DFT results

Ca2Mg2Cu [R-3m], (11-20) surface, 10.4 Å film by BLYP -> work function 2.9 eV
Zn2SnSb2(100) [I4cm], 16.6 Å thick film by HISS -> work function 5.2 eV
In2Ni9La(100) [P4/mbm], 4.1 Å thick film by r2SCAN meta-GGA -> work function 4.6 eV
Y2ZrAs3 [I4/mmm], (110) surface, 8.4 Å film by HSEsol -> work function 3.5 eV
MnMoNbTa(110) [P4mm], 11.0 Å thick film by r2SCAN meta-GGA (remark: doubtful: the cells may be in different spin or electronic states, so their differences needn't come from the stated change) -> work function 4.5 eV
TiTa5 [P21/m], (010) surface, 9.2 Å film by HISS -> work function 5.1 eV
Ca5Sr3(11-20) [R-3m], 10.0 Å thick film by r2SCAN meta-GGA -> work function 2.7 eV
NaCl-type NpSe(001), 11.4 Å thick film by r2SCAN meta-GGA -> work function 2.7 eV